Relaxed structures from a DFT study of N on O's site next to Sn on Hf's site in HfO2 (P21/c); on the O site with 3 Hf at a mean 2.08 Å

They can include metastable forms, forms that only their symmetry keeps from distorting, and reference structures, such as a clean host or a free molecule. Many lattices were held, and may come from another functional. Learned potentials proposed many of the starting structures, and made any amorphous part.

A supercell with the defect (47 Hf, 1 N, 95 O and 1 Sn atoms, charge +2, net moment 1 μB), relaxed in HSE06:
144
Lattice="-4.2489 10.3633 -5.2169 4.2489 10.3633 5.2169 11.0918 -5.1816 -5.2374" pbc="T T T"
Hf 7.607 5.218 -8.955
O 6.226 6.492 -7.92
O 6.652 3.851 -7.706
O 6.642 9.05 -7.745
O 8.767 6.428 -7.405
O 8.49 0.904 -7.052
O 8.482 11.254 -7.061
O 3.376 6.074 -7.044
Hf 5.063 10.169 -6.766
Hf 5.052 4.969 -6.731
Hf 7.3 2.374 -6.297
Hf 2.191 7.574 -6.315
Hf 7.238 7.652 -6.28
O 9.049 -1.717 -6.021
O 3.89 3.479 -5.997
O 8.975 3.591 -6.027
O -1.219 8.659 -6.005
O 3.912 8.656 -6.018
O 8.975 8.709 -6.001
O 10.852 1.254 -5.356
O 10.869 6.417 -5.366
O 5.743 1.256 -5.334
O 0.628 6.458 -5.342
O 5.732 6.454 -5.331
O 0.61 11.645 -5.305
O 5.73 11.61 -5.345
O 10.851 11.609 -5.348
O 6.201 3.928 -5.106
O 1.102 9.121 -5.108
O 6.23 9.087 -5.125
O 8.126 6.763 -4.608
O 8.068 1.714 -4.455
O 8.039 12.045 -4.457
O 2.939 6.89 -4.422
O 2.943 12.088 -4.433
Hf 9.763 2.823 -4.153
Hf -0.468 7.98 -4.155
Hf 9.768 7.981 -4.168
Hf 9.709 13.121 -4.164
Hf 9.781 -2.362 -4.146
Hf 4.642 2.798 -4.129
Hf 4.638 7.971 -4.129
Hf 4.663 13.178 -4.143
Hf -0.333 13.224 -4.038
Hf 6.868 0.22 -3.707
Hf 12.005 0.227 -3.715
Hf 1.763 5.401 -3.708
Hf 6.875 5.386 -3.705
Hf 11.991 5.401 -3.71
Hf 1.803 10.582 -3.707
Hf 6.866 10.569 -3.688
Hf 11.979 10.577 -3.712
Hf 6.883 15.765 -3.713
N -2.16 12.056 -3.472
O 8.588 -0.882 -3.428
O 3.442 4.26 -3.354
O 8.567 4.275 -3.389
O 8.557 9.424 -3.392
O -1.662 9.506 -3.401
O 3.49 9.485 -3.414
O 3.487 14.675 -3.411
O 8.603 14.661 -3.408
O 5.302 1.335 -2.717
O 10.42 1.348 -2.748
O 0.206 6.513 -2.735
O 5.293 6.487 -2.718
O 10.435 6.52 -2.747
O 0.285 11.696 -2.706
O 5.314 11.692 -2.73
O 10.415 11.701 -2.734
O 5.325 16.888 -2.736
O 5.784 -1.318 -2.499
O 5.777 3.848 -2.494
O 0.657 3.853 -2.528
O 10.896 3.861 -2.527
O 0.674 9.021 -2.497
O 5.79 9.013 -2.511
O 10.905 9.036 -2.509
O 0.701 14.223 -2.485
O 5.802 14.211 -2.51
O 7.656 6.118 -1.877
O 7.619 0.892 -1.837
O 2.494 6.011 -1.793
O 12.754 6.069 -1.84
O 2.532 11.224 -1.802
O 7.634 11.254 -1.839
O 2.527 16.433 -1.822
O 2.457 0.88 -1.728
Hf 4.212 -0.194 -1.509
Hf 4.208 4.946 -1.512
Hf -0.913 4.989 -1.533
Hf 9.336 4.975 -1.541
Hf -0.78 10.11 -1.53
Hf 4.233 10.143 -1.524
Hf 9.333 10.137 -1.536
Hf -0.905 15.347 -1.516
Hf 4.242 15.337 -1.541
Sn 1.295 2.458 -1.201
Hf 6.448 2.386 -1.092
Hf 11.533 2.376 -1.117
Hf 1.351 7.532 -1.081
Hf 6.447 7.56 -1.091
Hf 11.567 7.56 -1.1
Hf 1.361 12.731 -1.074
Hf 6.44 12.734 -1.089
Hf 1.335 17.905 -1.096
O 8.149 3.49 -0.797
O 13.243 3.467 -0.824
O 3.058 8.627 -0.812
O 8.144 8.678 -0.773
O 3.053 13.837 -0.813
O 3.008 3.373 -0.665
O -0.034 1.264 -0.105
O 4.884 6.443 -0.118
O 10.015 6.45 -0.124
O 4.879 11.623 -0.121
O 0.285 3.904 0.098
O 10.473 3.925 0.095
O 5.368 3.953 0.103
O 0.253 9.094 0.096
O 5.359 9.113 0.114
O 10.48 9.104 0.104
O 0.228 14.271 0.116
O 5.356 14.302 0.1
O 0.182 19.424 0.086
O 2.078 6.903 0.793
O 7.207 6.901 0.779
O 12.367 6.86 0.763
O 2.074 12.083 0.795
O 7.181 12.069 0.803
O 2.063 17.268 0.793
Hf 3.801 7.982 1.074
Hf 8.905 8.012 1.084
Hf 3.777 13.177 1.052
Hf 6.042 5.427 1.521
Hf 6.001 10.575 1.525
O 2.646 4.339 1.815
O 2.617 9.489 1.806
O 7.713 9.505 1.842
O 2.611 14.684 1.805
O 4.458 6.519 2.495
O 4.424 11.709 2.47
O 4.918 9.029 2.719
Hf 3.347 10.131 3.66
